ZnTe (F-43m) with In on 1.56% of the Zn sites (2.8×10²⁰ cm⁻³) (periodic array of neutral dopants, at the undoped r2SCAN+rVV10 lattice, no spin-orbit coupling) was studied in TASK on r²SCAN geometries (remark: not checked against measurements), where its calculated average energy above Ev of the dopant-induced gap band in the majority-spin channel equals 1.97 eV, its calculated E_min − E_VBM for the majority-spin impurity band in the gap equals 1.79 eV, its calculated top of the majority-spin in-gap impurity band relative to the VBM equals 2.02 eV, its filling fraction of the dopant-induced majority-spin band in the gap equals 100 %, its In character of the majority-spin in-gap impurity band equals 28 % and its total projected weight on In's neighbors of the in-gap impurity states in the majority spin channel equals 56 %.